Computed values

Crystal  Symmetry  System  Method  Remark  Core-level S 2p binding-energy shift (relative to S on N's site at charge +1) [eV]
wurtzite AlN  P63mc  Ge on Al's site next to S on N's site, charge 0, atom: S with 3 Al at 2.22 to 2.25 Å and 1 Ge at 2.49 Å, part of the defect  PBEsol ΔSCF on r2SCAN geometries  such values missed their lab check, which had only other elements  -0.73